First-principles data

compound  symmetry  case  theory  remark  result
WPt6Al6  Cm  -3% biaxial strain in the (001) plane, other dimensions held  PET-OMat-S (machine-learned potential)  -  ΔE vs. the undeformed cell 33.48 meV/atom; average in-plane normal stress (+ tensile, − compressive) -11.76 GPa
delta′-Ti2N  I41/amd  -3% biaxial strain in the (001) plane  optB88-vdW  doubtful: it includes the strain energy of another functional's geometry  ΔE vs. the undeformed cell 65.27 meV/atom
BaReO3  Pm-3m  (111) biaxial strain, ε∥ = +1.5%, ε⊥ = 0  MACE-MPA-0 (machine-learned potential)  -  ΔE vs. the undeformed cell 6.745 meV/atom; average in-plane normal stress (+ tensile, − compressive) 5.172 GPa
Ga2AlAs3  P3m1  biaxial ε∥ = +3%, (0001) plane  GGA-PBEsol  -  ΔE vs. the undeformed cell 19.13 meV/atom; average in-plane normal stress (+ tensile, − compressive) 4.240 GPa
YInGa2Al2P6  Cm  biaxial ε∥ = -2.4%, (010) plane  GGA-PBEsol  -  ΔE vs. the undeformed cell 11.15 meV/atom; average in-plane normal stress (+ tensile, − compressive) -3.177 GPa
ordered MoS0.25Te1.75  Pm  under +3.6% shear between [100] and [001]  LDA  -  ΔE vs. the undeformed cell 1.899 meV/atom; σ_shear 0.697 GPa
IrNi3Si4  Pm  biaxial ε∥ = -1%, (100) plane  GFN1-xTB (tight binding)  doubtful: it relaxed to a cell whose proportions differ from the given one's by over 8%  ΔE vs. the undeformed cell 0.987 meV/atom; average in-plane normal stress (+ tensile, − compressive) -1.366 GPa
ordered Ba0.5Sr0.5ZrO3  P4/mmm  biaxial ε∥ = +1.2%, (001) plane  r²SCAN  -  ΔE vs. the undeformed cell 4.385 meV/atom; average in-plane normal stress (+ tensile, − compressive) 4.212 GPa
BaPbSn2O6  P4/mmm  +1% [100] uniaxial strain, lateral dimensions fixed  SevenNet-l3i5 (machine-learned potential)  -  ΔE vs. the undeformed cell 1.121 meV/atom; uniaxial tensile stress (negative in compression) 2.452 GPa
CaCd2As2  P-3m1  biaxial ε∥ = +3%, (0001) plane  LAK  -  ΔE vs. the undeformed cell 15.78 meV/atom; average in-plane normal stress (+ tensile, − compressive) 3.090 GPa
ordered Ga1.5Al0.5O3  Cm  +2% [001] uniaxial strain, lateral dimensions fixed  LDA  -  ΔE vs. the undeformed cell 4.343 meV/atom; uniaxial tensile stress (negative in compression) 6.875 GPa
Nb5MoN6  Amm2  +2% [010] uniaxial strain, lateral dimensions fixed  PET-OMAD-S (machine-learned potential)  -  ΔE vs. the undeformed cell 6.271 meV/atom; uniaxial tensile stress (negative in compression) 9.415 GPa
Ti2S3Se  -  sheet, -1% uniaxial strain along a shortest lattice vector  MACE-MPA-0 (machine-learned potential)  -  ΔE vs. the undeformed cell 0.685 meV/atom; in-plane uniaxial stress (+ tensile, − compressive) -0.654 N/m
NiFe  Pmmn  -1% biaxial strain in the (001) plane  PET-OMat-S (machine-learned potential)  -  ΔE vs. the undeformed cell 2.181 meV/atom; average in-plane normal stress (+ tensile, − compressive) -3.132 GPa
Sb2Se2Te  R-3m  uniaxial strain ε = -0.5% along [1-100]  PBE+D3(BJ)  -  ΔE vs. the undeformed cell 0.135 meV/atom; uniaxial tensile stress (negative in compression) -0.296 GPa
MgTiS3  P1  under +2.25% shear between [100] and [010]  GGA-PBEsol  -  ΔE vs. the undeformed cell 0.913 meV/atom; σ_shear 0.673 GPa
HfSnS2Se2  Pm  (100) biaxial strain, ε∥ = +2.4%, ε⊥ = 0  PET-OMAD-S+D3(BJ) (machine-learned potential)  -  ΔE vs. the undeformed cell 11.66 meV/atom; average in-plane normal stress (+ tensile, − compressive) 3.287 GPa
moissanite-6H (SiC)  -  uniaxial strain ε = +3% along [0001]  non-SCC DFTB (tight binding)  -  ΔE vs. the undeformed cell 10.23 meV/atom; uniaxial tensile stress (negative in compression) 6.057 GPa
AuTe2I  Pmma  uniaxial strain ε = -0.8% along [010]  r²SCAN  -  ΔE vs. the undeformed cell 0.469 meV/atom; uniaxial tensile stress (negative in compression) -0.612 GPa
ordered In0.25Ga0.75Te  P3m1  uniaxial strain ε = +1.5% along [1-100]  PBE+D3(BJ)  -  ΔE vs. the undeformed cell 1.173 meV/atom; uniaxial tensile stress (negative in compression) 0.856 GPa
KHgSb  P63/mmc  uniaxial strain ε = -4.5% along [1-100]  PET-OMAD-S (machine-learned potential)  -  ΔE vs. the undeformed cell 14.54 meV/atom; uniaxial tensile stress (negative in compression) -2.913 GPa
MgHfSi2O7  C2  uniaxial strain ε = +1.5% along [010]  GGA-PBE  -  ΔE vs. the undeformed cell 1.239 meV/atom; uniaxial tensile stress (negative in compression) 2.433 GPa
ordered MoS0.5Te1.5  Imm2  biaxial ε∥ = -0.5%, (010) plane  r2SCAN+rVV10  -  ΔE vs. the undeformed cell 0.758 meV/atom; average in-plane normal stress (+ tensile, − compressive) -0.897 GPa
CdGeI6  -  2D slab, -0.8% in-plane biaxial strain  GGA-PBE  -  ΔE vs. the undeformed cell 0.837 meV/atom; average in-plane stress σ2D (+ tensile, − compressive) -0.147 N/m
Zn7Se2Te5  R3m  biaxial ε∥ = -2.4%, (0001) plane  Stillinger-Weber (force field)  -  ΔE vs. the undeformed cell 14.17 meV/atom; average in-plane normal stress (+ tensile, − compressive) -3.907 GPa
Mn3Pt  P63/mmc  uniaxial strain ε = +4.5% along [1-100]  GGA-PBE  doubtful: it includes the strain energy of another functional's geometry  ΔE vs. the undeformed cell 2.699 meV/atom
Zn5S3SeTe  Imm2  -1.5% biaxial strain in the (001) plane  PET-OMAD-S (machine-learned potential)  -  ΔE vs. the undeformed cell 2.523 meV/atom; average in-plane normal stress (+ tensile, − compressive) -1.285 GPa
In3GaSe4  P3m1  -2% uniaxial strain along [1-100]  MACE-MPA-0+D3(BJ) (machine-learned potential)  -  ΔE vs. the undeformed cell 2.174 meV/atom; uniaxial tensile stress (negative in compression) -1.194 GPa
ordered Sc0.75Al0.25N  Pm  biaxial ε∥ = -3%, (010) plane  SCAN  doubtful: it includes the strain energy of another functional's geometry  ΔE vs. the undeformed cell 10.08 meV/atom
O3-NaCrO2  R-3m  uniaxial strain ε = -1% along [1-100]  MACE-MPA-0+D3(BJ) (machine-learned potential)  not the ground state  ΔE vs. the undeformed cell 0.790 meV/atom; uniaxial tensile stress (negative in compression) -2.385 GPa
TiRuIrAl  P4mm  +3% uniaxial strain along [001]  r²SCAN  doubtful  ΔE vs. the undeformed cell 13.13 meV/atom
Mg5Cd2O7  I4/mmm  biaxial ε∥ = +1.5%, (001) plane  PET-MAD-S 1.6 (machine-learned potential)  -  ΔE vs. the undeformed cell 4.166 meV/atom; average in-plane normal stress (+ tensile, − compressive) 3.961 GPa